| Crystal | Space group | System | Method | Electronic density of states near the Fermi level (within about 0.4 eV) [states/eV per atom] |
|---|---|---|---|---|
| triclinic AuAs2F12 | P-1 | F-site Se (site 5 of 6), 1 out of 24 | HSE06+D3(BJ) | 0.118 |
| trigonal BaScP2O8 | P-3m1 | P-site Se, 1 out of 6 | hybrid DFT (HSE06) | 0.465 |